Ti$_5$CoGa$_4$ in No. 123 was studied in r²SCAN, where its Ti 3d orbital occupancy per atom equals 3.0, its occupied Ti 3d band center relative to the Fermi level equals -1.61 eV, its Co 3d orbital occupancy per atom equals 7.8, its occupied Co 3d band center relative to the Fermi level equals -2.32 eV, its Ga 4s orbital occupancy per atom equals 1.1 and its occupied Ga 4s band center relative to the Fermi level equals -6.97 eV. La$_5$Co$_2$Al$_2$ in No. 55 was studied in r²SCAN, where its Al 3p orbital occupancy per atom equals 2.1 and its occupied Al 3p band center relative to the Fermi level equals -1.56 eV. TaNb$_6$Bi in No. 200 was studied in r²SCAN, where its Ta 5d orbital occupancy per atom equals 3.8, its occupied Ta 5d band center relative to the Fermi level equals -1.99 eV, its Nb 4d orbital occupancy per atom equals 4.3, its occupied Nb 4d band center relative to the Fermi level equals -1.94 eV, its Bi 6s orbital occupancy per atom equals 1.5 and its occupied Bi 6s band center relative to the Fermi level equals -12.33 eV. FeRuIr$_2$ in No. 123 was studied in r²SCAN, where its Fe 3d orbital occupancy per atom equals 6.5, its occupied Fe 3d band center relative to the Fermi level equals -3.61 eV, its Ru 4d orbital occupancy per atom equals 7.2, its occupied Ru 4d band center relative to the Fermi level equals -3.32 eV, its Ir 5d orbital occupancy per atom equals 7.9 and its occupied Ir 5d band center relative to the Fermi level equals -3.73 eV. YAg$_2$BiS$_4$ in No. 10 was studied in r²SCAN, where its S 3p orbital occupancy per atom equals 4.8 and its normalized first moment of the occupied S 3p projected density of states about the VBM equals -3.10 eV. Within r²SCAN, EuZnSi in No. 194 is found to have a Si 3p orbital occupancy per atom of 3.5 and an occupied Si 3p band center relative to the Fermi level of -2.13 eV. Within r2SCAN+U, Hg6Cr2O9 in P212121 is found to have a Hg 5d orbital occupancy per atom of 9.9, a normalized first moment of the occupied Hg 5d projected density of states about the VBM of -5.14 eV, a Cr 3d orbital occupancy per atom of 3.9, a normalized first moment of the occupied Cr 3d projected density of states about the VBM of -4.02 eV, an O 2p orbital occupancy per atom of 4.8 and a normalized first moment of the occupied O 2p projected density of states about the VBM of -2.64 eV. C$_{11}$H$_{16}$ClN$_3$O$_6$S$_2$ in No. 2 was studied in r2SCAN+rVV10, where its N 2p orbital occupancy per atom equals 3.9, its normalized first moment of the occupied N 2p projected density of states about the VBM equals -5.32 eV, its S 3p orbital occupancy per atom equals 1.5, its normalized first moment of the occupied S 3p projected density of states about the VBM equals -7.69 eV, its Cl 3p orbital occupancy per atom equals 5.0 and its normalized first moment of the occupied Cl 3p projected density of states about the VBM equals -3.57 eV. Within r²SCAN, Li2Cu2US4 in C2/m is found to have a Cu 3d orbital occupancy per atom of 9.7, a normalized first moment of the occupied Cu 3d projected density of states about the VBM of -2.83 eV, a U 6d orbital occupancy per atom of 2.5, a U 5f orbital occupancy per atom of 2.9, a normalized first moment of the occupied U 5f projected density of states about the VBM of -1.09 eV and a S 3p orbital occupancy per atom of 4.8. Within r²SCAN, Y$_2$ZrSi$_2$ in No. 127 is found to have an Y 4d orbital occupancy per atom of 2.1, an occupied Y 4d band center relative to the Fermi level of -1.93 eV, a Zr 4d orbital occupancy per atom of 3.0, an occupied Zr 4d band center relative to the Fermi level of -1.28 eV, a Si 3p orbital occupancy per atom of 3.1 and an occupied Si 3p band center relative to the Fermi level of -2.48 eV. Within r²SCAN, Nb$_2$Ni$_5$Te$_6$ in No. 2 is found to have a Ni 3d orbital occupancy per atom of 8.9, an occupied Ni 3d band center relative to the Fermi level of -1.88 eV, a Nb 4d orbital occupancy per atom of 4.4, an occupied Nb 4d band center relative to the Fermi level of -2.79 eV, a Te 5s orbital occupancy per atom of 1.8 and an occupied Te 5s band center relative to the Fermi level of -11.83 eV. Ti$_3$PSe$_3$ in No. 214 was studied in r²SCAN, where its Ti 3d orbital occupancy per atom equals 2.9, its occupied Ti 3d band center relative to the Fermi level equals -2.89 eV, its P 3p orbital occupancy per atom equals 3.9, its occupied P 3p band center relative to the Fermi level equals -4.46 eV, its Se 4p orbital occupancy per atom equals 4.6 and its occupied Se 4p band center relative to the Fermi level equals -3.59 eV.